Calculated properties

Q: What does GGA-PBEsol give for substitutional B on Si sites at the (113) twin boundary in C54 TiSi2 (solute loading 1.4 atoms nm⁻², a the shortest axis, c the longest) (remark: not checked against measurements)?
A: The segregation energy relative to the equivalent site in bulk TiSi2 (negative if bound), most stable site is -1.66 eV.